crystal	symmetry	case	functional	remark	calculated energy gap [eV]
TiMnPtTl	F-43m	-	PBEsol	doubtful	0.00
BeMgSe2	I-42d	-	CAM-B3LYP	-	6.52
SnAl2MgO6	P-3m1	at 4.5 GPa	HSE06+D3	-	1.68
L11 PtCu	R-3m	+1.6% biaxial strain in the (10-10) plane	PBEsol	-	0.00